PBEsol+U+V (U and V by linear response) run on tetragonal AsFeMnO6 (space group P-421m), element: Fe finished: largest atomic magnetic moment from PBEsol+U+V = 3.90 Bohr magnetons
PBEsol+U+V (U and V by linear response) run on Ba3Cr2O8 (space group C2), element: Cr finished: largest atomic magnetic moment from PBEsol+U+V = 0.75 Bohr magnetons